Simulation summary

PbTiCl6 (R3), +3% biaxial strain in the (0001) plane by GLLB-SC => calculated bandgap 3.46 eV
monoclinic GeSi<sub>2</sub>O<sub>6</sub> (No. 5), +1% equibiaxial strain in (001) by HSE06@PBE => calculated bandgap 6.65 eV
tungsten sulfide WS<sub>2</sub>, ultrathin sheet by HSE06@PBE => calculated bandgap 2.48 eV
Nb4TiCN4 (R3m), on the lattice of Nb4CrCN4 by PBE => calculated bandgap 0.00 eV
HfNiSi (F-43m), +0.75% uniaxial strain along [001] by HSE06 => calculated bandgap 0.86 eV
Sc2InAl2N5 (R-3m), -3.6% biaxial strain in the (11-20) plane, other dimensions held by PBE => calculated bandgap 0.78 eV
GaAlAs2 (P3m1) by PBEsol => calculated bandgap 0.52 eV
InGaAl2P4 (Cm) by r2SCAN => calculated bandgap 1.78 eV